DFT (PBEsol) predicts that Na_{i} in MgO (charge state +1) has a sodium–oxygen distance for the 4 closest oxygen neighbors of 1.96 Å, a stretching force constant between sodium and each of its 4 nearest oxygen atoms of 11.4 eV/Å², a sodium–magnesium distance for the 4 closest magnesium neighbors of 2.17 Å and a stretching force constant between sodium and each of its 4 nearest magnesium atoms of 6.0 eV/Å².